B19 MoRh [Pmma], +4.5% shear strain between [100] and [001] by PET-MAD-S 1.6 (machine-learned potential) -> energy relative to the unstrained cell 9.035 meV/atom, shear stress 4.493 GPa
Sc2AlN3 [P-3m1], -1.5% biaxial strain in the (0001) plane by SCAN -> energy relative to the unstrained cell 8.850 meV/atom, mean in-plane stress, positive in tension -9.109 GPa
GaAl2P2As [I-4m2], +4.5% biaxial strain in the (001) plane, other dimensions held by PBEsol+D3(BJ) -> energy relative to the unstrained cell 45.81 meV/atom, mean in-plane stress, positive in tension 7.184 GPa
NiSbO2 [C2221], +3% uniaxial strain along [100] by MACE-MPA-0 (machine-learned potential) (remark: doubtful: it relaxed to a cell whose proportions differ from the given one's by over 8%) -> energy relative to the unstrained cell 1.584 meV/atom, uniaxial stress, positive in tension 1.020 GPa
B3 BeSe, +3.38% shear strain between [001] and [110] by r2SCAN-L -> energy relative to the unstrained cell 4.160 meV/atom, shear stress 2.295 GPa
wurtzite BeO [P63mc], -1.5% biaxial strain in the (11-20) plane by PET-MAD-S 1.6+D3(BJ) (machine-learned potential) -> energy relative to the unstrained cell 5.120 meV/atom, mean in-plane stress, positive in tension -8.106 GPa
InAl3P3Sb [Pmm2], -1.5% biaxial strain in the (001) plane by r²SCAN -> energy relative to the unstrained cell 3.898 meV/atom, mean in-plane stress, positive in tension -1.774 GPa
PbCd2SeTe2 [Cm], +1.5% uniaxial strain along [010], other dimensions held by LDA -> energy relative to the unstrained cell 1.175 meV/atom, uniaxial stress, positive in tension 0.828 GPa
Na3MnH6 [R-3], -3.6% biaxial strain in the (11-20) plane by CHGNet 0.3.0 (machine-learned potential) -> energy relative to the unstrained cell 3.310 meV/atom, mean in-plane stress, positive in tension -1.905 GPa
MgAg2SnSe4 [P-42m], +1.5% uniaxial strain along [001] by r²SCAN -> energy relative to the unstrained cell 0.518 meV/atom, uniaxial stress, positive in tension 0.414 GPa
Sr2AsBr [R-3m], +3.6% biaxial strain in the (0001) plane, other dimensions held by TPSS -> energy relative to the unstrained cell 18.99 meV/atom, mean in-plane stress, positive in tension 2.344 GPa
Ge2As2Te5 [P-3m1], -2.25% uniaxial strain along [11-20] by vdW-DF-cx -> energy relative to the unstrained cell 3.238 meV/atom, uniaxial stress, positive in tension -1.712 GPa
Ba4SrTe5 [R-3m], +3.6% uniaxial strain along [0001] by PBEsol -> energy relative to the unstrained cell 5.336 meV/atom, uniaxial stress, positive in tension 1.216 GPa
Al2SiTe [I-42d], +1.5% shear strain between [001] and [100] by rSCAN -> energy relative to the unstrained cell 0.776 meV/atom, shear stress 0.627 GPa
1T-SnS2, +3.6% shear strain between [0001] and [11-20] by SCAN+rVV10 -> energy relative to the unstrained cell 0.749 meV/atom, shear stress 0.261 GPa
Bi2OS2 [P4/nmm], +1% biaxial strain in the (001) plane by r2SCAN+D3(BJ) -> energy relative to the unstrained cell 2.572 meV/atom, mean in-plane stress, positive in tension 1.883 GPa
KNaTl2I4 [P2/m], -1.5% uniaxial strain along [100] by LDA -> energy relative to the unstrained cell 0.338 meV/atom, uniaxial stress, positive in tension -0.188 GPa
Cd2Mg3S2Te3 [R3m], +1% biaxial strain in the (0001) plane by rSCAN -> energy relative to the unstrained cell 1.314 meV/atom, mean in-plane stress, positive in tension 0.790 GPa
CsPbInCl6 [P312], -2.4% uniaxial strain along [11-20], other dimensions held by PBEsol -> energy relative to the unstrained cell 1.560 meV/atom, uniaxial stress, positive in tension -0.580 GPa
rutile SnO2, +1.5% shear strain between [100] and [001] by r²SCAN -> energy relative to the unstrained cell 0.843 meV/atom, shear stress 1.499 GPa
C40 CrSi2, -2% biaxial strain in the (0001) plane by BLYP -> energy relative to the unstrained cell 10.67 meV/atom, mean in-plane stress, positive in tension -7.169 GPa
CdInPSe [R3m], -1.5% uniaxial strain along [0001] by PET-OMAD-S (machine-learned potential) -> energy relative to the unstrained cell 1.574 meV/atom, uniaxial stress, positive in tension -1.246 GPa
Be2Zn2TeSe3 [Pm], +1% biaxial strain in the (100) plane by PET-MAD-S 1.6 (machine-learned potential) -> energy relative to the unstrained cell 1.813 meV/atom, mean in-plane stress, positive in tension 1.347 GPa
Al6P3AsSb2 [P3m1], -0.5% uniaxial strain along [0001] by r²SCAN -> energy relative to the unstrained cell 0.265 meV/atom, uniaxial stress, positive in tension -0.724 GPa
rhombohedral ZnIn2S4 [R3m], +1% biaxial strain in the (0001) plane by r2SCAN+D3(BJ) -> energy relative to the unstrained cell 1.841 meV/atom, mean in-plane stress, positive in tension 1.282 GPa
BaHBrCl [Pm], -0.5% biaxial strain in the (001) plane by r2SCAN+D4 -> energy relative to the unstrained cell 0.193 meV/atom, mean in-plane stress, positive in tension -0.204 GPa
In2Ga2STe3 [P3m1], -1.5% biaxial strain in the (0001) plane by rVV10 -> energy relative to the unstrained cell 3.172 meV/atom, mean in-plane stress, positive in tension -1.079 GPa
Rb2CuAgZn2Se4 [C2/m], -2.4% uniaxial strain along [100] by PBEsol -> energy relative to the unstrained cell 1.338 meV/atom, uniaxial stress, positive in tension -0.690 GPa
AlB3N4 [Cm], -0.8% uniaxial strain along [100] by rev-vdW-DF2 -> energy relative to the unstrained cell 0.359 meV/atom, uniaxial stress, positive in tension -1.597 GPa
K2NaH2F [Cm], -2.4% biaxial strain in the (001) plane by PET-MAD-S 1.6 (machine-learned potential) -> energy relative to the unstrained cell 3.551 meV/atom, mean in-plane stress, positive in tension -1.295 GPa
cubic MgO2, -2% biaxial strain in the (001) plane by PET-OMat-S (machine-learned potential) -> energy relative to the unstrained cell 5.777 meV/atom, mean in-plane stress, positive in tension -4.771 GPa
BeZnTe2 [R3m], +2.4% biaxial strain in the (0001) plane by r²SCAN -> energy relative to the unstrained cell 10.27 meV/atom, mean in-plane stress, positive in tension 2.798 GPa